Simulation summary

## MnFe2Pt3 (space group P4/mmm)
WC results
magnetic moment: 1.79 μ_B/atom

## monoclinic Fe<sub>2</sub>CoCu (space group P2/m, no. 10)
DFT-LDA results
magnetic moment: 1.65 μ_B/atom

## orthorhombic Ba<sub>2</sub>TiRuO<sub>6</sub> (space group Pmm2, no. 25), +2.25% shear, axes [010] and [100]
DFT (PBEsol) results
magnetic moment: 0.03 μ_B/atom

## Ba4La2Fe6O13 (space group Fmmm)
PBE+U results
magnetic moment: 0.00 μ_B/atom